Simulation summary

Calculations on a Zn atom (bonded to 4 O at 1.94 to 2.11 Å) in amorphous Ga-Zn oxide (Ga:Zn = 1:2) (defect-free, quenched sample 7) with r2SCAN with semicore states (remark: such values missed their lab check; a learned potential made the glass) yield a ⁶⁷Zn quadrupole coupling constant (C_Q) of 32.2 MHz.
Calculations on a Zn atom (bonded to 4 O; to 5 O without the defect; 3.95 Å from the defect) at an O vacancy holding two H (charge +2; as one H on metal and a hydroxyl; the missing O was bonded to 2 Ga and 1 Zn; nearest metals Ga at 1.7 Å, Zn at 2.0 Å, Ga at 2.9 Å, Zn at 3.0 Å and Ga at 3.3 Å) in amorphous Ga-Zn oxide (Ga:Zn = 1:5) with LAK on r2SCAN geometries (remark: such values missed their lab check; a learned potential made the glass) yield a ⁶⁷Zn quadrupole coupling constant (C_Q) of -23.6 MHz.
Calculations on a Zn atom (bonded to 4 O; 1.80 Å from the defect) at an O vacancy (charge +2; the missing O was bonded to 4 Zn; nearest metals Zn at 1.8 Å, Zn at 1.9 Å, Zn at 2.0 Å, Zn at 2.1 Å and Zn at 3.0 Å) in amorphous indium zinc oxide with an atomic In:Zn ratio of 1:3 with HSE06 on r2SCAN geometries (remark: such values missed their lab check; a learned potential made the glass; the sign means little, as η is near 1) yield a ⁶⁷Zn quadrupole coupling constant (C_Q) of 7.3 MHz.
With r²SCAN, we obtain for a Zn atom (bonded to 3 O; to 4 O without the defect; 2.41 Å from the defect) at an O vacancy holding one H (charge +1; as H on metal; the missing O was bonded to 4 Zn; nearest metals Zn at 1.9 Å, Zn at 1.9 Å, Zn at 2.4 Å, Zn at 3.1 Å and Zn at 3.2 Å) in amorphous indium zinc oxide with an atomic In:Zn ratio of 1:2 (remark: such values missed their lab check; a learned potential made the glass) a ⁶⁷Zn quadrupole coupling constant (C_Q) of 51.7 MHz and an electric field gradient asymmetry parameter of 0.20.
With HSE06 on r2SCAN geometries, we obtain for a Zn atom (bonded to 4 O; 3.80 Å from the defect) at interstitial H (charge -1; as a hydroxyl; nearest metals Zn at 2.2 Å, In at 2.4 Å, In at 2.6 Å, Zn at 2.7 Å and Zn at 2.8 Å) in amorphous In-Ga-Zn-O (In:Ga:Zn = 2:1:3) (remark: such values missed their lab check; a learned potential made the glass; it may ionize in a larger cell; metals trap two of the electrons, and in HSE06 such forms are almost never as stable as charge +1) a ⁶⁷Zn quadrupole coupling constant (C_Q) of 23.0 MHz.
With LAK on r2SCAN geometries, we obtain for a Zn atom (bonded to 4 O; 3.78 Å from the defect) at an O vacancy holding one H (charge -1; as H on metal; the missing O was bonded to 1 In and 3 Zn; nearest metals Zn at 1.6 Å, Zn at 1.9 Å, In at 2.1 Å, Zn at 2.5 Å and Zn at 3.1 Å) in amorphous indium zinc oxide with an atomic In:Zn ratio of 1:5 (remark: such values missed their lab check; a learned potential made the glass; it may ionize in a larger cell; metals trap two of the electrons, and in HSE06 such forms are almost never as stable as charge +1) a ⁶⁷Zn quadrupole coupling constant (C_Q) of 16.8 MHz.